[DFT-PBEsol] Ga1 N4 Sc2 Y1 in R-3m, #166: electron effective mass = 0.30 m₀
[DFT-PBE] Pb2HfTiO6 in Pmm2 (remark: doubtful): c = 4.288 Å
[DFT-PBE] As1 Cd2 Cl1 in P3m1, #156, -1.2% (0001) biaxial strain: lowest optical phonon frequency at Γ (imaginary shown as negative) = 31.88 cm⁻¹
[SCAN] B1 Br2 O3 Rb1 Zn2 in R32, #155: hole effective mass m_h* harmonically averaged over directions = 2.122 m₀
[DFT (LDA)] Ge2 Si3 Sn1 in P3m1, #156, +1% (0001) biaxial strain: strain-induced change in total energy = 2.452 meV atom⁻¹, mean in-plane stress σ_∥ (positive = tensile) = 1.738 GPa
[DFT-r2SCAN] As1 Pd5 Tl1 in P4/mmm, #123, uniaxial strain ∥ [100]: +2%: D(E) averaged from about 0.2 eV below to about 0.2 eV above E_F = 0.161 states/eV per atom, strain-induced change in total energy = 1.935 meV atom⁻¹, uniaxial stress (tension positive) = 1.943 GPa
[PBE+D3(BJ)] Ag1 Ba2 Sb1 in Fm-3m, #225, -0.5% (110) biaxial strain: lowest optical phonon frequency at Γ (imaginary shown as negative) = 60.77 cm⁻¹
[DFT-PBEsol] NbWTi2O8 in Cm: volume = 11.6 A^3/atom